trigonal GeO4Si [P321], P321 order with 62% unlike pairs
functional: r²SCAN
E − E(P63 ordering): -4.214 meV atom⁻¹